VCa₃N₃ in #63, oxygen incorporated on the nitrogen sublattice (O_{N}), Wyckoff site 8g, x = 0.19, y = 0.62, z = 0.25, growth conditions minimizing the defect's E_form by r²SCAN with HSE06 band edges (remark: further charges may be stable) → defect formation energy ΔH_D,q (q = +1, E_F = E_V) -0.36 eV
Ir₃TaZr₂ in #71 by r2SCAN → EFG asymmetry (Ta) 0.23
Zn₂AuIr in #65, 197Au Mössbauer effect by r2SCAN → Mössbauer quadrupole splitting of gold -2.70 mm/s, zz component of the Au electric-field-gradient tensor in its principal axis system -25.2 ×10²¹ V/m², EFG asymmetry (Au) 0.26
Y5Pd2Te in I4/mcm by r2SCAN → electron population outside the atomic regions per formula unit 0.21
AlMnCs₂S₄ in #70 by r²SCAN+rVV10 shifted to the HSE06 gap → α_dir(589 nm) 7.7 per μm
AlCo₂ScY in #44 by r²SCAN with spin–orbit coupling → Co orbital moment for magnetization along [−0.56 1 0] 0.058 μ_B, Al orbital moment for magnetization along [−0.56 1 0] 0.003 μ_B, m_orb(Co) for M ∥ [310] 0.053 μ_B, m_orb(Al) for M ∥ [310] -0.004 μ_B
CrMgO₄ in #63, iron incorporated on the magnesium sublattice (Fe_{Mg}), at the chemical potentials of the host's decomposition phases by r²SCAN with HSE06 band edges (remark: further charges may be stable) → formation energy with the Fermi level at midgap 0.46 eV
Pd3B on InAlAs2(110) by r²SCAN with HSE06 band edges (remark: this method failed its lab check) → electron barrier height 0.58 eV, hole barrier height 0.78 eV
C₂₈H₁₈N₆ in #2 by r²SCAN+rVV10 shifted to the HSE06 gap → RI at 589 nm 1.41
Al₅Au₄Ca₂ in #69, 197Au Mössbauer effect by r2SCAN → Mössbauer quadrupole splitting of gold -2.28 mm/s, zz component of the Au electric-field-gradient tensor in its principal axis system -21.4 ×10²¹ V/m², EFG asymmetry (Au) 0.19
Pt2Cu3Au2 in C2/m, 197Au Mössbauer spectrum by r2SCAN → Mössbauer quadrupole splitting of gold 0.92 mm/s, zz component of the Au electric-field-gradient tensor in its principal axis system 8.17 ×10²¹ V/m², EFG asymmetry (Au) 0.61
ordered MgTe₀.₇₅S₀.₂₅ in #25 by r²SCAN+rVV10 → rms vibrational amplitude of Mg in the a direction at 298 K 0.135 angstrom, root mean square displacement (RMSD) of Mg along the crystallographic b axis at 298 K 0.131 angstrom, root mean square atomic displacement (Mg, ∥ c, 298 K) 0.141 angstrom, rms vibrational amplitude of Te in the a direction at 298 K 0.128 angstrom, root mean square displacement (RMSD) of Te along the crystallographic b axis at 298 K 0.122 angstrom, root mean square atomic displacement (Te, ∥ c, 298 K) 0.132 angstrom
stannite SnHgCu₂Te₄ by r²SCAN+rVV10 → zz component of the Hg electric-field-gradient tensor in its principal axis system -1.77 ×10²¹ V/m², EFG asymmetry (Hg) 0.00
Sb2Te2Se in R3m by HSE06 with spin–orbit coupling → undoped Seebeck coefficient at 600 K 16 uV/K, undoped Seebeck coefficient at 900 K 11 uV/K
KMnCO₃F in #188 by r²SCAN with spin–orbit coupling → magneto-crystalline anisotropy energy density K_MCA 0.026 MJ/m³, magnetic anisotropy ΔE 0.015 meV per magnetic atom
V₂GeC MAX phase by PBE0 → formation energy from the elements -0.57 eV atom⁻¹